First-principles data

RPBE gives Zr4TiN5 in R-3m (+1% biaxial strain in the (0001) plane) a theoretical band gap of 0.00 eV.
DFT-PBE gives TaNb2WB4 in R3m, No. 160 a volume of 11.9 Å³/atom.
DFT (r2SCAN) gives Co2Ni2SiGe in P-6m2 a theoretical band gap of 0.00 eV.
DFT-PBEsol gives cubic aluminum monophosphide a volume of 20.5 Å³/atom.
PET-OMat-S (machine-learned potential) gives Cs2RbAsBr6 in Fm-3m, No. 225 (+1.5% (001) biaxial strain, out-of-plane dimension fixed) an energy relative to the unstrained cell of 1.872 meV/atom and a mean in-plane stress, positive in tension of 0.449 GPa.
DFT-PBE gives ScInN2 in C2/m, No. 12 (biaxially strained by +0.5% in the (001) plane) a theoretical smallest direct gap of 1.454 eV.
DFT (LDA) predicts that MnVNP in Cc, No. 9 (+1.6% (001) biaxial strain, out-of-plane dimension fixed) (remark: doubtful: the average over energy may be far from the value at the Fermi level itself, and can even change the other way) has a density of states within about 0.4 eV of the Fermi level of 0.795 states/eV per atom.
SevenNet-l3i5 (machine-learned potential) gives InGaAl2S5O in P1, No. 1 (biaxially strained by -3% in the (001) plane) a volume of 18.8 Å³/atom.
DFT (r2SCAN) predicts that Ti3TaO8 in Immm, No. 71 has a largest spin moment on one atom of 0.349 μB.
DFT-PBE gives RhPd in P4/mmm, No. 123 (uniaxially strained by -3.6% along [110]) a theoretical band gap of 0.00 eV.
DFT-PBE gives InGaScAlO6 in Cm, No. 8 (biaxially strained by -1.2% in the (001) plane) a theoretical smallest direct gap of 3.199 eV.
DFT-PBE predicts that CaMgS2 in R-3m, No. 166 (lattice parameters set to SrMgS2 values) (remark: doubtful) has a lowest optical phonon at the zone centre (negative if imaginary) of 147.6 cm⁻¹.
HSE06@PBE gives BiBr3 in P6322 a theoretical smallest direct gap of 2.945 eV.
PBE+D3(BJ) predicts that HfSnSSe3 in P3m1, No. 156 has an elastic constant C33 of 38.62 GPa, an elastic constant C44 of 11.34 GPa and a Poisson's ratio (Hill average) of 0.233.
DFT-PBEsol gives CuAl2O2S2 in Imma, No. 74 a lattice constant a of 5.941 Å, a lattice constant b of 7.171 Å, a lattice constant c of 8.472 Å, a density of 3.932 g/cm³, a mean distance to the nearest neighbour of 2.026 Å and a shortest distance from Al to its first shell of neighbours of 1.893 Å.
rigid-ion Morse (force field) gives BaSrZrTiO6 in F-43m, No. 216 (biaxially strained by -2% in the (001) plane) a volume of 13.1 Å³/atom.